DFT results

Compound & Space group & Method & Highest phonon frequency ω_max [cm^-1] & Average phonon frequency [cm^-1] & Equivalent Debye temperature for the first phonon frequency moment [K] & Largest phonon band gap [cm^-1] & Zero-point energy correction [meV atom⁻¹] & Constant-volume specific heat capacity at 298 K [J/g·K] \\
\hline
RhMgAgF6 & P-31c, #163 & r2SCAN meta-GGA & 571 & 284 & 544 & 47 & 52.7 & 0.535 \\